{"compound": "AlN(10-10), with one NH2 on each top Al and one H on each top N", "system": "band of the bend of NH bonded to Al and Hf (mixed with the symmetric N-C stretch of CH3 bonded to N; the higher in wavenumber of 2 such; one mode per cell) at the reacting site after the step N-H* + Hf(NMe2)4 → N-Hf(NMe2)3* + HNMe2, 0.9 nm² cell", "method": "r²SCAN+rVV10", "remark": "noisy force constants; the product may have lower forms", "contribution of the assigned motion to the band [%]": 46}
{"compound": "zinc-blende BN", "system": "nearest-neighbor C_{N}–Va_{N} pair, charge -1, spin 1/2, about Cs symmetry, nucleus: C with 4 B at 1.56 to 1.59 Å, part of the defect, 3.86 Å from the atom with the most spin", "method": "PBEsol on HSE06 geometries", "A_iso(¹³C) [MHz]": -2.88, "¹³C anisotropic hyperfine parameter b (A∥ = a + 2b) [MHz]": 0.76, "atomic spin population (Voronoi partitioning) [electrons]": 0.001}
{"compound": "gas-phase reaction ScCl2(OMe) → ScCl2 + OMe", "method": "a collision-limit estimate on ωB97M-V//PBE0-D3(BJ)", "remark": "not checked against measurements; unsure, as CCSD(T) disagrees", "upper-limit estimate of log10(k∞ / s⁻¹) at T = 200 °C": -34.4, "upper-limit estimate of log10(k∞ / s⁻¹) at T = 300 °C": -25.2, "upper-limit estimate of log10(k∞ / s⁻¹) at T = 400 °C": -18.8}
{"compound": "hexagonal La2O3", "space_group": "P-3m1", "system": "Co on La's site, charge -1, spin 3/2, about C3v symmetry, nucleus: O with 1 Co at 2.08 Å and 4 La at 2.33 to 3.24 Å, 2.08 Å from the atom with the most spin", "method": "PBEsol on HSE06 geometries", "¹⁷O Fermi contact term [MHz]": -11.1, "anisotropic ¹⁷O hyperfine coupling constant b (A∥ = a + 2b) [MHz]": -3.76, "¹⁷O quadrupole coupling constant [MHz]": -3.27, "atomic spin population (Voronoi partitioning) [electrons]": 0.075}